Simulation summary

| Formula | Symmetry | System | Theory | Remark | Result |
|---|---|---|---|---|---|
| TiAlN2 | I41/amd | P trapped at a vacancy of N | RPBE on rescaled r²SCAN geometries | not checked against measurements; the small cell strains the interstitial, raising its energy | base-10 logarithm of the number of vacancies per host atom needed to bind half of the phosphorus atoms at 100 °C -75.8; base-10 logarithm of the number of vacancies per host atom needed to bind half of the phosphorus atoms at 400 °C -42.0; base-10 logarithm of the number of vacancies per host atom needed to bind half of the phosphorus atoms at 800 °C -26.3 |
| O vacancy with one H inside, in amorphous InMgO (cation ratio In:Mg = 5:1) | - | mean over sites, Fermi level at the conduction band minimum, against ½O2 and ½H2 | HSE06 (relaxed in HSE06) | a learned potential made the glass; not checked against measurements | ΔE$_f$ (charge +1) 2.71 eV |
| O3 adsorbed on bare tetragonal SrTiO3(001), TiO2-ended | - | coverage 0.83 per nm², intact | r²SCAN+rVV10 | the gap nearly closes, so it's sensitive to the cell and method; the real surface's reconstruction is left out | E$_{def}$(surface) 1.03 eV; adsorbate distortion energy 0.34 eV; interaction energy (E$_{int}$) of the distorted fragments, adsorbate and surface -2.57 eV; E$_{ads}$,nl (nonlocal dispersion part of the adsorption energy) -0.20 eV; change in zero-point energy upon adsorption 0.03 eV; highest harmonic wavenumber of the adsorbate 1068 cm^-1 |
| bare InP(110) | - | C atom (bonded to 3 F and C; one of 2 alike) of intact adsorbed hexafluoroacetylacetone (enol), coverage 0.68 per nm² | HSE06 ΔSCF on r²SCAN+rVV10 geometries | its lab check passed, but had no case like this; less sure, as electrons probably drifted into a level that the hole pulls down | E$_B$(C 1s) (adsorbate-free surface E$_{vac}$ = 0, calibrated to one experimental line) 296.89 eV |
| hydroxylated (-111) face of monoclinic-phase HfO$_2$ bearing 2.3 terminal and 2.3 bridging OH groups per square nanometer | - | Mo atom (in MoO2; bonded to 2 O, and to 3 O of the surface) of the adsorbed product of the step O-H* + O-MoO2Cl* → (O)2MoO2* + HCl (earlier: MoO2Cl2 binds at O-H and loses Cl as HCl), coverage 0.76 per nm² | r²SCAN on r²SCAN+rVV10 geometries | the product may have lower forms | ground-state Bader charge of Mo 2.69 e; Q$_{Bader}$ of Mo (final state, incl. core-hole charge) 2.42 e; Bader electrons gained by the adsorbate upon core-hole creation (overestimates the charge transfer) 0.74 |
| gas-phase dissociation Sb(SiMe3)Cl2⁺ → SbCl2 + SiMe3⁺ | - | - | ωB97M-V//ωB97X-D3(BJ) | not checked against measurements | dissociation energy at 0 K 0.61 eV |
| the reaction 4 TiCpCl3(g) + 2 SiH4(g) → TiSi2(s) + 3 TiCl4(g) + 26/3 C2H2(g) + 8/3 CH4(g) | - | - | rev-vdW-DF2 | this method missed its lab check, putting depositions too far uphill | ΔE$_{rxn}$ (electronic) 17.98 eV; ΔG at 200 °C with each gas at 1 bar 11.13 eV; ΔG at 300 °C with each gas at 1 bar 9.79 eV; ΔG at 400 °C with each gas at 1 bar 8.45 eV |
| rearranged form of amorphous Si3N4 with NH2 and NH, then modified (added HF: 0.9 per nm²) | - | recoil ejection of SiF from the surface, kick along the outward normal to the group SiF as a whole, which has 3 Si-N bonds to the surface and whose Si lies 2.60 Å below the highest atom, 1.16 nm² cell at 0 K | r²SCAN+rVV10 on r²SCAN geometries | not checked against measurements; a learned potential made the glass | single-point removal energy of neutral SiF with no geometry optimization 12.87 eV |